DFT results

formula & symmetry & system & method & result \\
\hline
ZrMo$_{3}$Hf$_{2}$Ta$_{2}$C$_{4}$N$_{4}$ & C2/m, No. 12 & - & PET-MAD-S 1.6 (machine-learned potential) & ΔH$_{f}$ -0.9 eV per atom \\
ordered MnCoSi$_{0.75}$Ge$_{0.25}$ & Pm, No. 6 & - & DFT-r2SCAN & volume per atom 12 Å³/atom \\
Sc$_{4}$In$_{3}$N$_{7}$ & Immm, No. 71 & - & DFT-r2SCAN & length of lattice vector a 3.243 angstrom; cell length b 4.574 angstrom; cell length c 22.50 angstrom \\
CaY$_{2}$ZrAs$_{4}$ & P2/m, No. 10 & neutral Ca-site vacancy, 32-atom cell, μ$_{i}$ = μ$_{i}$(pure element) & PET-OMat-S (machine-learned potential) & formation energy E$_{f}$ 4.3 eV \\
Fe$_{3}$PtNi$_{4}$ & Cmmm, No. 65 & - & MACE-MPA-0 (machine-learned potential) & Debye temperature (elastic) 411.8 K \\
Ni4Al & Imma & - & DFT-HSE06 & average DOS within approximately ±0.2 eV of the Fermi level 0.326 states/eV per atom; spin polarization near the Fermi level -19.23 %; maximum spin magnetic moment on a single atom 0.757 Bohr magnetons \\
Sc$_{2}$SbTe & R3m, No. 160 & (11$\bar{2}$0)-oriented surface, 4.0 Å slab & DFT-r2SCAN & mean NN distance 2.800 angstrom; geometric slab thickness excluding atomic radii 2.759 angstrom; closest atom–atom distance 2.776 angstrom \\
RbAlPH & P6$_{3}$mc, No. 186 & (11$\bar{2}$0)-oriented surface, 5.9 Å slab & HSE03 & theoretical direct gap E$_{g}$,dir 1.662 eV \\